First-principles data

When defect complex of an oxygen vacancy and an added sulfur atom near the a-Al2O3/a-InGaZnO4 heterointerface (distance from interface 2 into the amorphous InGaZnO4: 0.7 Å) is calculated with DFT-HSE06 (remark: one site in one model; the passivant doesn't stay bonded at the defect; its depth differs with its charge), the net spin moment (charge state +5) is 1 μB, the length of the S atom's shortest bond, to O (charge state +5) is 1.495 Å, the intrinsic atomic orbital (IAO) charge of the S atom (charge state +5) is 1.26 e and the largest Hirshfeld spin of one atom, on S (charge state +5) is 0.50 μB.